Task: estimate the transition-state theory on HSE06-D3(BJ)//r2SCAN+rVV10 result for the reaction O-H* + O-B(NMe2)2* → (O)2B(NMe2)* + HNMe2 (later ligand exchange; following O-H* + B(NMe2)3 → O-B(NMe2)2* + HNMe2; the grafted B is bonded to one O of the surface) on OH-terminated amorphous SiO₂ (4.1 OH nm⁻²) (A_cell = 1.45 nm²) (remark: r2SCAN+rVV10 missed its lab check on barriers; one patch of a glass that a learned potential made).
Answer: log₁₀[k(100 °C)/s⁻¹] for the barrier-crossing step 3.1, log₁₀[k(200 °C)/s⁻¹] for the barrier-crossing step 5.1, log₁₀[k(300 °C)/s⁻¹] for the barrier-crossing step 6.4 and log₁₀[k(400 °C)/s⁻¹] for the barrier-crossing step 7.3